First-principles data

crystal	symmetry	case	functional	result	measured
trigonal HgSb$_2$	P-3m1	(0001) surface plane	RPBE	specific surface energy 0.00 J/m²	-
monoclinic Mo$_4$PbBa$_5$O$_{18}$	C2	-	DFT-HSE06	volume per atom 15.1 Å^3/atom	-
cryolite-type Cl6Na3Sc	-	-	r2SCAN+rVV10	volume per atom 22.9 Å^3/atom	-
monoclinic Ba$_3$Si$_2$As$_4$	C2/c	(001) surface plane	band alignment in G0W0 (on r2SCAN's bands)	ionisation potential of the most stable crystal face from one-shot GW 4.56 eV; electron affinity χ of the lowest-energy surface from G_0W_0 2.99 eV	-
BaZnS2	Pnma	-	r2SCAN+rVV10	volume per atom 24.5 Å^3/atom	-
monoclinic LaSbO$_4$	P2$_1$/c	(11-1) surface plane	r2SCAN+rVV10	VBM depth below vacuum 6.61 eV	-
ilmenite-type TiZnO$_3$	R-3	-	DFT-HSE06	theoretical minimum direct band gap 4.80 eV	band gap 3.1 eV
hexagonal Al$_3$Cu$_2$Sr	P6/mmm	(10-10) surface plane	the study of adsorption in HSE06 (starting from r2SCAN's structures)	HSE06-calculated sulfur adsorption energy ΔE_S -2.226 eV	-
tetragonal BeZn$_3$Te$_4$	I-42m	-	r2SCAN+rVV10	static permittivity ε$_s$ in the screened Coulomb potential of a point charge 9.9	-
rhombohedral Ag$_2$Ba$_2$Te$_3$	R-3m	-	SCAN	ρ$_{calc}$ 5.99 g cm⁻³	-
monoclinic Nb$_4$Ta$_2$C$_5$	C2/m	-	DFT-r2SCAN	ρ$_{calc}$ 9.86 g cm⁻³; signed distance to the hull of all other phases (positive above) -8 meV per atom; cohesive energy per atom 7.96 eV atom⁻¹; Fermi-level density of states 0.35 per eV per atom	-
hexagonal NiV$_3$Zr$_2$	P6$_3$/mmc	(21-30) surface plane	DFT-r2SCAN	specific surface energy 2.14 J/m²	-
tetragonal Al$_4$ZnNi	I4/mcm	(211) surface plane, no spin	DFT-r2SCAN	specific surface energy 1.28 J/m²	-
Mn5Si3-type Nb$_5$Si$_3$	-	dilute limit of Rh doping	DFT-r2SCAN	solution energy of Rh -0.22 eV; enthalpy of solution of Rh at saturation 0.95 eV; change in crystal volume on incorporating a single rhodium impurity 1.6 Å3	-
GaN	-	$\mathrm{Mn_{Ga}}$ defect	r2SCAN, against HSE06's band edges	donor ionization energy 1.84 eV; E$_A$ − E$_V$ 1.95 eV; depth of the defect's deepest level from the nearer band edge 1.36 eV	-
rhombohedral Al$_4$CdAs$_4$Se	R3m	(11-20) surface plane	r2SCAN+rVV10	EA (semi-local DFT) 3.76 eV; E$_{vac}$ − E$_{VBM}$ (semilocal DFT) 5.59 eV	-
cubic VHfF$_6$	Fm-3m	-	DFT-r2SCAN	magnetic moment 0.00 μB per atom	-
tetragonal CdCsP	P4/nmm	-	r2SCAN+rVV10	volume per atom 29.0 Å^3/atom	-
orthorhombic HgAg$_2$SiO$_4$	Fmm2	-	DFT-r2SCAN	ΔH$_f$ -1.22 eV atom⁻¹	-
tetragonal Zn$_9$Ni$_2$Tb	I4$_1$/amd	(210) surface plane	the study of adsorption in HSE06 (starting from r2SCAN's structures)	adsorption energy E$_{ads}$ of OH calculated with the HSE06 hybrid functional -1.49 eV; HSE06-calculated chlorine adsorption energy ΔE_Cl -2.23 eV; HSE06 adsorption energy difference E$_{ads}$(Cl) − E$_{ads}$(OH) -0.732 eV	-
cubic Ni$_2$Ta$_4$N	Fd-3m	(331) surface plane, no spin	DFT-r2SCAN	specific surface energy 3.07 J/m²	-
HfSe3	P21/m	-	r2SCAN+rVV10	volume per atom 23.6 Å^3/atom	-
monoclinic SnK$_2$S$_2$	P2$_1$/c	-	r2SCAN+rVV10	compression modulus 14 GPa	-
hexagonal Ir$_3$YB$_2$	P6/mmm	(11-21) surface plane	DFT-r2SCAN	adsorption energy E$_{ads}$ of O at the r2SCAN level -1.37 eV; adsorption energy E$_{ads}$ of C at the r2SCAN level 1.68 eV; E$_{ads}$(C) − E$_{ads}$(O) (r2SCAN) 3.056 eV	-
orthorhombic Rb$_2$S$_3$	Cmc2$_1$	(110) surface plane, sites: 1	the study of adsorption in the RPA (on RPBE's orbitals and r2SCAN+rVV10's structures)	H adsorption energy (RPA) 0.32 eV	-
Pt3In4	R-3m	-	DFT-r2SCAN	volume per atom 21.1 Å^3/atom	-
monoclinic CaS$_2$C$_2$N$_2$	C2/c	-	r2SCAN+rVV10	magnetic moment 0.00 μB per atom	-
cubic RhScTe	F-43m	-	r2SCAN+rVV10	compression modulus 125 GPa	-
Cu2SnSe2S	Cc	-	DFT-r2SCAN	ΔH$_f$ -0.37 eV atom⁻¹	-
tetragonal Mg$_2$SeS	P-4m2	-	DD-r2SCANH with spin-orbit coupling	smallest vertical gap relative to the band gap E$_g$, both from DD-r2SCANH 0.00 eV	-
Zr3Ta3N	Fd-3m	-	DFT (LDA)	compression modulus 174 GPa	-
Ge4Se9	Pca21	Be on Ge's site	the study of a defect (r2SCAN+rVV10, against HSE06's band edges)	mid-gap defect formation energy in the most favourable chemical-potential limit 1.11 eV	-